Computed values

| Formula | Space group | Case | Functional | Remark | Result |
|---|---|---|---|---|---|
| B2 TiCu | Pm-3m | - | PBEsol | - | magnetic moment 0.4 μB/atom |
| Ti2MnIr2PdAl2 | P-4m2 | +1.6% biaxial strain in the (001) plane | r2SCAN | - | strain normal to the (001) plane -1.852 % |
| Zn2SiO4-V | Imma | -3.6% biaxial strain in the (100) plane | PBEsol | - | electron effective mass 0.31 m_e |
| CrMnF6 | R-3 | on the lattice of CdCrF6 | PBEsol | - | magnetic moment 0.9 μB/atom |
| Ga2Mn2Y | I4/mmm | - | HSE06 | not the ground state | magnetic moment 1.4 μB/atom |
| Sn2Ni2TaY | R3m | - | LDA | doubtful: it includes the strain energy of another functional's geometry | formation energy -0.6 eV/atom |
| Bi2SnHf6 | P-62m | -1.5% uniaxial strain along [0001] | HISS | - | density of states within about 0.2 eV of the Fermi level 0.278 states/eV per atom |
| B2Al2AsSb3 | Fmm2 | - | PBEsol | - | lowest optical phonon at the zone centre (negative if imaginary) 72.86 cm⁻¹ |